DFT results

Ag2TaSbO6 (space group R-3) was studied in PBE0 (remark: doubtful: it includes the strain energy of another functional's geometry), where its mixing enthalpy with respect to R-3c AgTaO3 and R-3c AgSbO3 equals -25.62 meV atom⁻¹.